| crystal | functional | Hirshfeld charge of Mo in the first product [e] | length of the new germanium–chlorine bond in the second reaction product [angstrom] | Mayer bond order of the new Ge-Cl bond in the second product | q$_{Hirshfeld}$(Ge) in product 2 [e] |
|---|---|---|---|---|---|
| the gas-phase abstraction MoOCl4 + GeH3 → MoOCl3 + GeH3Cl | ωB97X-D3(BJ) | 0.76 | 2.15 | 1.01 | 0.33 |